Simulation summary

formula; case; method; remark; soft-mode frequency along a [cm-1]; soft-mode frequency along b [cm-1]; soft-mode frequency along c [cm-1]; soft-mode share of the ionic permittivity along a; soft-mode share of the ionic permittivity along b; soft-mode share of the ionic permittivity along c
anatase cell of 16 TiO2 units with 2 In and 1 Mo occupying Ti positions; relaxed to zero stress, lowest-energy configuration sampled, SG C2, axes as in ideal anatase, a ≤ b; PBEsol; "the same calculation in r2SCAN+rVV10 missed its lab check; functionals disagree on whether it's polar; the cell is polar, so this may be a frozen ferroelectric's response"; 100; 100; 303; 0.11; 0.11; 0.29
rutile cell of 16 TiO2 formula units in which 2 Y and 1 Mo occupy Ti sites; most stable of the configurations tested, unstressed P1 structure, axes as in ideal rutile with a ≤ b; r2SCAN+rVV10; "this method missed its lab check; the rutile cell is partly reconstructed; the rutile cell can't hold a distortion that may lower it; the cell is polar, so this may be a frozen ferroelectric's response; undoped rutile TiO2 comes out much too soft"; 51; 51; 51; 0.25; 0.12; 0.20